First-principles data

Formula & Symmetry & Method & Result \\
\hline
As1 In1 Se3 & C2/m, #12 & r2SCAN+rVV10 & electron effective mass m* 0.28 m0 \\
TaNb2W & P2/m & DFT (r2SCAN) & D(EF) 1.02 per eV per atom \\
Au1 Cu2 Pt5 Y2 & P4/mbm, #127 & DFT (r2SCAN) & ρλ figure of merit along the worst transport axis 22.8 ×10⁻¹⁶ Ω m² \\
C13H10Ag3As2NO5 & P-1, #2 & r2SCAN+rVV10 & volume 12 Å³ per atom \\